Calculated properties

With DD-r2SCAN, we obtain for a Ga–vacancy defect pair (Ga_Zn–V_O) in ZnGaInO4 [P2/m] (with its cations ordered, on the O site with 3 In + 1 Zn neighbours at a mean 2.12 Å, net spin 0 μB at charge +3 and 1 μB at charge +2) (remark: one charge is never the lowest (negative U); the pair isn't bound at some charges; such values missed their lab check) an E(q = +3, Req of q = +2) − E(q = +3, Req of q = +3) of 1.04 eV, a Huang–Rhys factor on the q = +3 potential energy surface, starting from the q = +2 structure of 39, an effective phonon energy ħΩ in charge state +3, along the +3/+2 configuration coordinate of 22 meV, an effective phonon energy ħΩ in charge state +2, along the +3/+2 configuration coordinate of 21 meV and an emission FWHM at 0 K for hole capture in charge state +2 of 0.45 eV.